an unsupported 6-cation-layer HfO2 (-111) slab cleaved from the monoclinic P21/c phase (bare, doped with 2 N for O and 1 O vacancy per 44 Å² cell, dopants in the second cation layer) was studied in one-shot HSE06 on r2SCAN+rVV10 orbitals and geometries (remark: not checked against measurements), where its nitrogen doping energy ΔE for film + NH3 → doped film + H2O equals 2.909 eV per N.